Computed values

compound  space group  system  theory  remark  result
(100)-oriented SrPd2Si2 surface  I4/mmm  d_slab = 6.4 Å  r2SCAN+SOC  -  electronic density of states near the Fermi level (within about 0.2 eV) 0.447 states/eV per atom
(11-20)-oriented Ti3InS6 surface  R-3  d_slab = 8.7 Å  hybrid DFT (HSE06)  doubtful  electronic density of states near the Fermi level (within about 0.2 eV) 0.205 states/eV per atom
BaYIn2  P4/mmm  -  WC  -  electronic density of states near the Fermi level (within about 0.2 eV) 0.720 states/eV per atom; Fermi velocity averaged over the Fermi surface 4.207 10⁵ m/s
Ba2MgAu  R3m  -  DFT (PBEsol)  -  electronic density of states near the Fermi level (within about 0.2 eV) 0.882 states/eV per atom; Fermi velocity averaged over the Fermi surface 3.596 10⁵ m/s; isotropic shear modulus μ (Hill approximation) 4.27 GPa; isotropic Young's modulus in the Voigt–Reuss–Hill (VRH) scheme 11.70 GPa; C11 29.29 GPa; C12 23.08 GPa
ScHfCo2  P4/mmm  (110) surface, 4.4 Å film  hybrid DFT (HSE06)  -  electronic density of states near the Fermi level (within about 0.2 eV) 0.423 states/eV per atom; spin polarization ratio near the Fermi energy -11.36 %; largest single-site spin moment (m_max) 1.658 μ_B
(110)-oriented BaY2Ag3 surface  P4/mmm  d_slab = 7.9 Å  DFT (LDA)  -  electronic density of states near the Fermi level (within about 0.2 eV) 1.035 states/eV per atom
(110)-oriented Ti3Mo2Pt surface  P4/mmm  d_slab = 4.4 Å  BEEF-vdW  -  electronic density of states near the Fermi level (within about 0.2 eV) 1.542 states/eV per atom
(001)-oriented TiPd4 surface  I4/m  d_slab = 3.8 Å  mBEEF  -  electronic density of states near the Fermi level (within about 0.2 eV) 0.818 states/eV per atom
(100)-oriented CaPdAuAg surface  I-4m2  d_slab = 6.3 Å  HISS  doubtful  electronic density of states near the Fermi level (within about 0.2 eV) 0.321 states/eV per atom
RuIr2Co2  -  (0001) thin film, ~10 Å thick, indexed on the ordered crystal's axes, outermost Ir replaced by Ag  BEEF-vdW  -  electronic density of states near the Fermi level (within about 0.2 eV) 1.110 states/eV per atom; spin polarization ratio near the Fermi energy -31.52 %; largest single-site spin moment (m_max) 1.458 μ_B
Co3PtPd2  -  (100) film, about 11 Å thick (on the ordered crystal's own axes), with Ni for the outermost Pd  hybrid DFT (HSE06)  -  electronic density of states near the Fermi level (within about 0.2 eV) 0.321 states/eV per atom; spin polarization ratio near the Fermi energy -33.70 %; largest single-site spin moment (m_max) 2.382 μ_B
(100)-oriented YNiAl2 surface  Cmmm  d_slab = 10.4 Å  hybrid DFT (HSE06)  -  electronic density of states near the Fermi level (within about 0.2 eV) 0.614 states/eV per atom